First-principles data

Q: What does PBEsol give for randomly placed F atoms on Ru sites in RuAl (space group Pm-3m) (11.8 per 100 lattice sites, or 24% of the Ru sites) (remark: the lattice partly rebuilt itself on relaxing)?
A: The d_min(F–F) is 2.26 Å, the minimum F–Ru nearest-neighbor distance is 2.19 Å, the minimum F–Al nearest-neighbor distance is 1.78 Å, the d_min(Ru–Ru) is 2.33 Å, the minimum Ru–Al nearest-neighbor distance is 2.40 Å and the d_min(Al–Al) is 2.65 Å.